DFT results

As measured, unstrained S (Fddd) has a band gap of 2.5 eV. S (sulfur) in P3_221, No. 154 ((11-20)-plane biaxial strain: +3%) was studied in GW (G0W0 from r2SCAN), where its calculated band-gap energy equals 3.77 eV.

Within SOGGA, AgFeIr2 in Fm-3m, No. 225 is found to have a N(E) within ~0.2 eV of EF of 0.992 states/eV per atom, an average Fermi velocity of 3.103 10⁵ m/s, a spin polarization around the Fermi energy of 62.92 % and a maximum spin magnetic moment on a single atom of 2.898 μB.